Computed values

| Compound | Symmetry | System | Functional | Remark | Highest zone-center phonon frequency [cm⁻¹] |
|---|---|---|---|---|---|
| GeSi13 | R3m, No. 160 | - | GFN1-xTB (tight binding) | without LO-TO splitting | 445 |
| AgNaO2 | C2/m, No. 12 | shear strain of +1.5% between the [010] and [100] directions | DFT-PBEsol | without LO-TO splitting | 579 |